With rev-vdW-DF2, we obtain for the reaction CHCCHCHCCH2C* → CHCCHCHC* + CH2C* on Ir(100) a carbon–carbon distance in the transition structure (bond being broken) of 2.50 Å, a magnitude of the imaginary vibrational wavenumber at the saddle point, slab kept rigid of 232 cm⁻¹, a net QTAIM charge on the adsorbate in the transition state of -0.87 e and a zero-point vibrational energy correction to the forward reaction barrier of -0.12 eV.